First-principles data

SevenNet-0 (machine-learned potential) gives InB₂P₃ [P3m1] a V/N of 15.7 Å³ per atom. DFT (PBEsol) predicts that Mg₄Au₂In [R3̄m] has a V/N of 20.0 Å³ per atom. MACE-MPA-0 (machine-learned potential) predicts that Zr₂Ru₃GeSi₃ [Amm2] has an E_form of -0.63 eV per atom. HISS gives tetragonal Pt₂Si a density of states N(E) averaged over approximately E_F ± 0.2 eV of 0.195 states/eV per atom and a ⟨v_F⟩ of 13.09 10⁵ m/s. HSE06 hybrid DFT predicts that ScYN₂ [Pmmn] has a theoretical band-gap energy of 1.01 eV. Hartree-Fock gives ordered Hg₀.₈Zn₀.₂S [I4̄m2] (ε_[100] = +1%, uniaxial) a V/N of 26.6 Å³ per atom. DFT-LDA predicts that La₃YIn₄O₁₂ [Pm] (remark: doubtful: it includes the strain energy of another functional's geometry) has an E_form of -2.77 eV per atom. r2SCAN meta-GGA gives Ba₂ScAuO₄ [P4/mmm] an electron effective mass of 1.07 m_e. rev-vdW-DF2 predicts that InBi [P4/nmm] (+0.8% biaxial strain in the (001) plane) has a ⟨v_F⟩ of 6.415 10⁵ m/s, a total energy per atom referenced to zero strain of 0.824 meV per atom and a mean in-plane stress σ_∥ (positive = tensile) of 0.428 GPa. DFT (PBEsol) predicts that K₂HgSnSe₄ [I4̄2m] ((001) biaxial strain, ε_∥ = +3%, ε_⊥ = 0) (remark: without LO-TO splitting) has a highest-frequency Γ mode without LO–TO splitting of 230 cm⁻¹. DFT-LDA predicts that Sn₇Sb [I4̄2m] (in the Sn₇Ge lattice) has a lowest optical phonon frequency at Γ (imaginary shown as negative) of 34.13 cm⁻¹. DFT (PBEsol) gives ScAl₄Sb₂P₃ [P1] a V/N of 24.4 Å³ per atom.